DFT results

K2Ca2PAs in P4mm, neutral Ca vacancy, 24-atom cell / SOGGA / calculated maximum bandgap in the neighbourhood of the Fermi energy: 1.053 eV / calculated ε(lowest unoccupied) − ε(highest occupied): 0.000 eV